{"formula": "Pd8Te", "case": "(110) surface slab, thickness ≈ 12 Å, Ni substituted for the outermost Pd", "xc": "HISS", "magnetic moment [Bohr magnetons per atom]": 0.3}